compound, case, functional, remark, "solute binding energy relative to a substitutional site in bulk Ir, negative if bound [eV]"
sigma-5 (210)[001] symmetric tilt grain boundary in fcc Ir with Pt impurity, "substituting on the most compressed Ir site, one solute atom per 0.83 nm²", r2SCAN, this method missed its lab check, -0.06